Calculated properties

amorphous multicomponent oxide with In, Ga and Zn cations in a mole ratio of 2:3:1, O atom (of a hydroxyl; neighbours In at 2.29 Å (which has 6 O), In at 2.38 Å (5 O), In at 2.41 Å (6 O); H at 0.983 Å; 0.98 Å from the defect) at interstitial H (charge -1; as a hydroxyl; nearest metals Ga at 2.3 Å, In at 2.8 Å, In at 2.8 Å, In at 2.9 Å and Ga at 2.9 Å)
functional: LAK ΔSCF on r²SCAN geometries
remark: a learned potential made the glass; metals trap two of the electrons, and in HSE06 such forms are almost never as stable as charge +1; includes a lasting rearrangement of the glass; without the cell's charged background, about 0.2 eV higher per unit of positive charge
E_B(O 1s) − ⟨E_B(O 1s, defect-free film)⟩: 0.88 eV

aqueous-phase Si-H cleavage reaction between HF and the SiH(SiH₃)(OH)-H cluster representing silicon, explicit solvation by 3 further H2O, 1 mol dm⁻³ etchant, by an associative mechanism
functional: PBE0-D3(BJ)/SMD//B3LYP-D4
remark: this method missed its lab check
ΔG‡(25 °C, largest rise from reactants or any earlier minimum): 56.2 kJ/mol
lg(k/s⁻¹) per bond from Eyring theory at 25 °C and c(etchant) = 1 mol/L: 2.9